DFT-LDA predicts that TaNi₂Si₂ (space group I4/mmm) has a density of states within about 0.2 eV of the Fermi level of 0.464 states/eV per atom. rev-vdW-DF2 gives TiNbMoGa (space group P4mm) a density of states within about 0.2 eV of the Fermi level of 0.447 states/eV per atom and a mean Fermi velocity of 3.305 10⁵ m/s. r2SCAN+D3(BJ)+SOC gives LaCaCu₂Ga₂ (space group P-3m1) (in the SrCaCu₂Ga₂ lattice) a density of states within about 0.2 eV of the Fermi level of 0.806 states/eV per atom. DFT (r2SCAN) predicts that Pd₃NiSi₂ (space group P-4m2) (remark: doubtful) has a density of states within about 0.2 eV of the Fermi level of 0.519 states/eV per atom. DFT (PBEsol) gives Y₂Ga₂Se (space group R-3m) (remark: doubtful: the average over energy may be far from the value at the Fermi level itself, and can even change the other way) a density of states within about 0.2 eV of the Fermi level of 0.247 states/eV per atom. HSE12s+SOC gives Ta₄V₂C₃ (space group P3m1) (in the Ta₄Nb₂C₃ lattice) a density of states within about 0.2 eV of the Fermi level of 0.082 states/eV per atom. mBEEF gives Zr2Si (space group I4/mcm) (-0.8% biaxial strain in the (001) plane) a density of states within about 0.2 eV of the Fermi level of 0.482 states/eV per atom, an energy relative to the unstrained cell of 2.237 meV/atom and a mean in-plane stress, positive in tension of -2.163 GPa. r2SCAN-L predicts that Pt₂CuAl (space group P4/mmm) has a density of states within about 0.2 eV of the Fermi level of 0.194 states/eV per atom and a mean Fermi velocity of 5.919 10⁵ m/s. LDA (VWN) predicts that SrMg₂InGe (space group I4mm) has a density of states within about 0.2 eV of the Fermi level of 0.281 states/eV per atom. DFT-LDA gives CaAu2Ag2 (space group I4/mmm) a density of states within about 0.2 eV of the Fermi level of 0.353 states/eV per atom. WC gives VRuCoSi₃ (space group R3m) (under biaxial strain of +2% in the (0001) plane) a density of states within about 0.2 eV of the Fermi level of 0.882 states/eV per atom. DFT (r2SCAN) gives Rh₇Al (space group Fm-3m) a density of states within about 0.2 eV of the Fermi level of 0.939 states/eV per atom. MS2 predicts that ZrZn3 (space group P63/mmc) has a density of states within about 0.2 eV of the Fermi level of 0.411 states/eV per atom. AM05 gives ordered Sn₀.₈₇₅Ge₀.₁₂₅ (space group I-42m) a density of states within about 0.2 eV of the Fermi level of 0.515 states/eV per atom. WC gives SrCu2 (space group Fd-3m) a density of states within about 0.2 eV of the Fermi level of 0.691 states/eV per atom. DFT (PBEsol) gives Sc₄As₃S (space group Cmmm) (under biaxial strain of -2% in the (001) plane) a density of states within about 0.2 eV of the Fermi level of 0.232 states/eV per atom, an energy relative to the unstrained cell of 9.994 meV/atom and a mean in-plane stress, positive in tension of -4.288 GPa. WC gives WFeCoSi (space group F-43m) a density of states within about 0.2 eV of the Fermi level of 1.005 states/eV per atom, a mean Fermi velocity of 2.366 10⁵ m/s, a spin polarisation near the Fermi level of -21.34 % and a largest spin moment on one atom of 1.211 μB. hybrid DFT (HSE06) gives Rh₂ZnSi₂ (space group P4/mbm) a density of states within about 0.2 eV of the Fermi level of 0.309 states/eV per atom. AM05 predicts that RuB (space group P63/mmc) has a density of states within about 0.2 eV of the Fermi level of 0.813 states/eV per atom and a mean Fermi velocity of 3.676 10⁵ m/s. vdW-DF-C09 gives Zr₂Ir₃Ga₂ (space group R-3m) a density of states within about 0.2 eV of the Fermi level of 0.306 states/eV per atom. hybrid DFT (HSE06) predicts that LaPd₂Au (space group P4/mmm) has a density of states within about 0.2 eV of the Fermi level of 0.193 states/eV per atom, a mean Fermi velocity of 7.142 10⁵ m/s, a shear modulus (Hill average) of 23.50 GPa, a Young's modulus (Hill average) of 65.70 GPa, an elastic constant C11 of 147.2 GPa and an elastic constant C12 of 102.0 GPa. DFT (PBEsol) gives Rb2NaCaF6 (space group Fm-3m) (at 9 GPa) (remark: doubtful: a missing or small moment may come from starting with too little spin, or none) a density of states within about 0.2 eV of the Fermi level of 1.770 states/eV per atom. LAK predicts that Hf₂WC₃ (space group P-3m1) has a density of states within about 0.2 eV of the Fermi level of 0.203 states/eV per atom. TPSS predicts that TaInS₂ (space group P-6m2) (+2.4% [0001] uniaxial strain) has a density of states within about 0.2 eV of the Fermi level of 0.385 states/eV per atom, a mean Fermi velocity of 5.133 10⁵ m/s and a uniaxial stress, positive in tension of 2.589 GPa.